DFT results

At the hybrid DFT (HSE06) level, PdPtAl4 (P4/mmm) (remark: doubtful: it includes the strain energy of another functional's geometry) shows a mixing enthalpy with respect to Fm-3m PdAl2 and Fm-3m PtAl2 of 1.377 meV/atom. According to SCAN+rVV10, Pd3PtAl8 (Pm-3m) has a mixing enthalpy with respect to Fm-3m PdAl2 and Fm-3m PtAl2 of 1.092 meV/atom.